DFT results

Compound  Case  Theory  Result
first intermediate in the cleavage of the Zr–O bond of the ZrO₂ cluster model Zr(OH)₃-OZr(OH)₃ by H₂PO₄⁻ in water  3 further explicit waters, etchant at 1 mol/L, a path on which the metal first binds the new group; at this point: with the bond whole and a new group other than water on the metal  ωB97M-V/SMD//B3LYP-D4  WBI of the Zr–O bond to the leaving group 0.46
second transition state of Zr-O bond cleavage in the ZrO₂ cluster model Zr(OH)F₂-OZr(OH)₃ by H₂O₂ in aqueous solution, the O-O bond of H₂O₂ retained  3 further explicit waters, etchant at 1 mol/L, a path on which the metal first binds the new group; at this point: H transfer  ωB97M-V/SMD//B3LYP-D4  WBI of the Zr–O bond to the leaving group 0.97; partial charge on the central Zr from IAO population analysis 1.79 e; IAO atomic charge on the departing O atom -0.80 e